DFT results

trigonal Cu<sub>7</sub>Pd<sub>2</sub> (11-20) surface [P-31m], 9.0 Å thick film by r²SCAN -> density of states within about 0.2 eV of the Fermi energy 0.333 states/eV per atom
alpha-OSn, freestanding sheet, 1-layer by LDA -> valence band maximum below the vacuum level 5.77 eV; vs observed: OSn (P4/nmm): ionisation energy = 4.65 eV (film, p-type, measured in air, photoelectron spectroscopy in air)
Ga2Te5 [Cmc21] by r2SCAN+rVV10 -> volume per atom 32.4 Å³ per atom
monoclinic ordered Mg<sub>0.4</sub>Zn<sub>0.6</sub>S<sub>0.8</sub>Se<sub>0.2</sub> [Cm] by OFR2 (remark: doubtful: it includes the strain energy of another functional's geometry) -> ΔH<sub>f</sub> -1.10 eV per atom
cubic Cl<sub>3</sub>CsMn [Pm-3m], point defect Sr<sub>Mn</sub>, substitution level 1/8 by HSE06 -> substitution energy -2.87 eV
HfTe5 [Cm] by SevenNet-l3i5 (machine-learned potential) (remark: doubtful: it includes the strain energy of another functional's geometry) -> ΔH<sub>f</sub> -0.43 eV per atom
monoclinic Ta<sub>5</sub>Ti<sub>5</sub>W<sub>2</sub> [C2/m], neutral point defect W<sub>Ta</sub> (site 3 of 3), 36-atom supercell, elemental reference states by r²SCAN -> E<sub>form</sub> -0.24 eV
MgNi<sub>2</sub>Zr, thin (010)-oriented layer, with a thickness of about 10 Å, orientation given in the ordered crystal's own axes by PBEsol -> cell length a 3.922 angstrom, length of lattice vector b 9.432 angstrom, average nearest-neighbour interatomic distance 2.494 angstrom, z<sub>max</sub> − z<sub>min</sub> of the atomic positions 8.435 angstrom